Computed values

DFT-r2SCAN run on TbNi2B2C (I4/mmm, No. 139), (101) slab, top layer half a layer of Tb, then Ni finished: surface energy = 2.14 J/m^2